First-principles data

| Compound | Functional | Remark | Calculated gap with tail states [eV] |
|---|---|---|---|
| amorphous In2O3 (in cells of 150 atoms) | HISS | a learned potential made the glass; larger cells give narrower gaps | 2.80 |